DFT results

Within DFT (PBEsol), Hf4CN3 (space group R-3m) (+1% uniaxial strain along [0001]) is found to have a cell volume per atom of 12 Å³/atom.

Within MACE-MPA-0 (machine-learned potential), ordered Sc0.75Al0.25N (space group Pmmm) (+1.5% biaxial strain in the (100) plane) is found to have a cell volume per atom of 11 Å³/atom.

CoNiGeSi (space group Pmmm) (at 12 GPa) was studied in MACE-MPA-0 (machine-learned potential), where its cell volume per atom equals 11 Å³/atom.

wurtzite MgO (space group P63mc) was studied in GW (G₀W₀@PBE), where its theoretical direct band gap equals 5.768 eV. In the lab, MgO (Fm-3m) shows a band gap of 7.7 eV (approximate).

Within DFT (PBE), ordered SnS0.5Se0.5 (space group P4/mmm) (remark: without LO-TO splitting) is found to have an ω_max(Γ) of 93 cm^-1.

Within PET-OMat-S (machine-learned potential), ScGaO3 (space group P6_3/mmc) (-1.2% biaxial strain in the (11-20) plane) is found to have a cell volume per atom of 11 Å³/atom.

BaFe2PAs (space group I4mm) (+3% biaxial strain in the (110) plane) was studied in DFT (PBEsol), where its cell volume per atom equals 19 Å³/atom.

Within HSE06@PBE, a nanosheet of MoSSe (+1.2% biaxial strain in its plane) is found to have a theoretical VBM–CBM gap of 2.1 eV.